Computed values

[r²SCAN] interstitial H near the Al₂SiO₅/GaN(0001) interface, 0.3 Å from interface 2 toward the GaN bulk, N-polar GaN(0001̄) in contact with Al₂SiO₅, +1 charge state bonded to 1 N, -1 charge state bonded to 1 Si (remark: one site in one model; one charge is only metastable; the H stays a proton, with its electrons on the stack's own atoms; the same calculation in HSE06 missed its lab check): E(+1/0) − E_V, with E_V of GaN = 3.13 eV
[HSE06] N vacancy near the interface of SiO₂ on the polar faces of GaN, 3.2-Å depth in GaN relative to interface 2, (0001̄) (N-polar) GaN face adjoining SiO₂, bonded to 4 Ga atoms (remark: one site in one model; this method missed its lab check): E(+1/-1) − E_V, with E_V of GaN = 2.98 eV, energy from the +1/-1 defect transition level up to the GaN CBM = 0.24 eV, (+1/-1) charge transition level above the a-SiO₂ VBM = 4.04 eV, thermodynamic transition level (+1/-1), energy below the conduction band minimum of amorphous SiO₂ = 3.43 eV
[r²SCAN] Ga vacancy near the HfO₂/GaN(0001) interface, 6.1-Å depth in GaN relative to interface 1, (0001) (Ga-polar) GaN face adjoining HfO₂, bonded to 4 N atoms (remark: one site in one model; a metastable level in HSE06; the same calculation in HSE06 missed its lab check): E(-1/-2) − E_V, with E_V of GaN = 1.24 eV
[HISS] an N vacancy near the interface of Si3N4 on GaN(1-100), 0.5 Å into the GaN from interface 2, at a site bonded to 3 Ga + 1 Si (remark: one site in one model; includes a wider rearrangement of the stack; involves a charge at which the stack's own anions bond to each other; not converged with the cell's size; the same calculation in HSE06 missed its lab check): E(+3/+1) − E_V, with E_V of GaN = 1.67 eV
[HSE06] interstitial O near the Al₂O₃/GaN(0001) interface, 3.2 Å into the GaN from interface 1, the Ga face, (0001), of GaN against Al2O3, bonded to 4 Ga at charge +2, bonded to 2 Ga + 1 N at charge 0 (remark: one site in one model; includes a wider rearrangement of the stack; the defect moves or rebonds away from this site; this method missed its lab check): E(+2/0) − E_V, with E_V of GaN = 1.19 eV, energy from the +2/0 defect transition level up to the GaN CBM = 2.02 eV, (+2/0) charge transition level above the a-Al₂O₃ VBM = 1.58 eV, thermodynamic transition level (+2/0), energy below the conduction band minimum of amorphous Al₂O₃ = 3.85 eV
[TASK] an N vacancy near the interface of pseudomorphic Al0.5Ga0.5N on GaN(0001), 4.2 Å into the GaN from interface 1, the Ga face, (0001), of GaN against Al0.5Ga0.5N, at a site bonded to 4 Ga (remark: one site in one model; the same calculation in HSE06 missed its lab check): E(+1/0) − E_V, with E_V of GaN = 2.69 eV, E(0/-1) − E_V, with E_V of GaN = 2.72 eV
[HISS] O on N's site with added H near the interface of pseudomorphic Al0.25Ga0.75N on GaN(0001), Ga-face GaN(0001)/Al₀.₂₅Ga₀.₇₅N, interface no. 1, 4.2 Å on the GaN side (remark: one site in one model; a metastable level in HSE06; the passivant doesn't stay bonded at the defect; the same calculation in HSE06 missed its lab check): E(+2/+1) − E_V, with E_V of GaN = 3.76 eV, E(+1/0) − E_V, with E_V of GaN = 1.75 eV